Computed values

| compound | symmetry | method | net magnetization [μ_B/atom] |
|---|---|---|---|
| monoclinic CuRh3Ni2 | C2/c | r²SCAN | 0.67 |
| Sc6Pd2Zn | Immm | r²SCAN | 0.00 |
| hexagonal GaMnLa3Se7 | P63 | r2SCAN+rVV10 | 0.00 |
| monoclinic PaCe2K3Se6 | C2/m | r2SCAN+rVV10 | 0.33 |
| tetragonal ScY4La15 | P4/mmm | r²SCAN | 0.00 |
| monoclinic IrCuF6 | C2/c | r²SCAN | 0.25 |
| cubic InNi4Se8 | F-43m | r²SCAN | 0.22 |
| rhombohedral MnPbRb2I6 | R-3 | r2SCAN+U+rVV10 | 0.00 |
| rhombohedral PuBiLi2O6 | R-3 | r2SCAN+U | 0.00 |
| monoclinic FeK3S3 | P21/c | r2SCAN+rVV10 | 0.00 |
| rhombohedral IrLa2K2O7 | R-3c | r²SCAN | 0.00 |
| hexagonal USeF | P-6m2 | r²SCAN | 1.00 |
| MgNi(OH)2Cl2 | P3m1 | r2SCAN+U+rVV10 | 0.25 |
| tetragonal Pd6MnNb | P4/mmm | r²SCAN | 0.58 |
| clinopyroxene CoCaSi2O6 | - | r2SCAN+U | 0.00 |
| cubic PdNi2Te4 | Fd-3m | r²SCAN | 0.06 |
| monoclinic BiGd3O3 | C2/m | r²SCAN | 0.00 |
| Na8Mn4O11 | P1 | r2SCAN+U | 0.00 |
| Hf2Mn3Si4 | P21/c | r²SCAN | 0.00 |
| rhombohedral CrTi3V2P6O24 | R3 | r2SCAN+U | 0.11 |
| Sc3IrO | R-3c | r²SCAN | 0.11 |
| Zr3CoGa3 | C2/m | r²SCAN | 0.00 |
| Pd | - | r²SCAN | 0.42 |
| monoclinic NpCeSr2S6 | P21/c | r2SCAN+rVV10 | 0.30 |
| rhombohedral NiCo2Y | R-3m | r²SCAN | 0.00 |
| monoclinic MnCu3Se2S2 | C2 | r²SCAN | 0.25 |
| monoclinic CeCa2Br6 | C2/m | r2SCAN+rVV10 | 0.22 |
| monoclinic OsTl3Rb2O6 | C2/m | r²SCAN | 0.08 |
| monoclinic NpMn2Li3S6 | C2/m | r²SCAN | 1.00 |
| AcMo3(BO3)4 | R32 | r2SCAN+U | 0.00 |
| orthorhombic C4H4AgF4N2NbO | Cmce | r2SCAN+rVV10 | 0.00 |
| MnF5 | Pnma | r2SCAN+U+rVV10 | 0.33 |